Simulation summary

| crystal | symmetry | theory | result |
|---|---|---|---|
| tetragonal Cu₅LiCs₂Se₆ | #134 | DFT-r2SCAN | density 5.45 g/cm³; energy above competing phases 19 meV/atom; cohesive energy 3.34 eV/atom; states at Fermi level 0.63 per eV per atom |
| Rh3GaPb2 | P6/mmm | DFT-r2SCAN | bulk modulus 131 GPa |
| trigonal Lu₂O₂Se (lutetium oxyselenide) | #164 | DD-RSH-CAM with spin-orbit coupling | calculated band gap 3.39 eV |
| ZrTiSi | P-62m | DFT-r2SCAN | phonon-limited resistivity at 300 K along the best direction 17.97 μΩ cm; ratio of the highest to the lowest resistivity by direction 4.18; phonon-limited resistivity at 77 K by Ziman's formula in r2SCAN 3.55 μΩ cm; rise of the phonon-limited resistivity with temperature at 300 K in r2SCAN 0.399 % per K; Drude lifetime of the electrons at 300 K in r2SCAN 19.7 fs; plasma energy in r2SCAN 2.61 eV |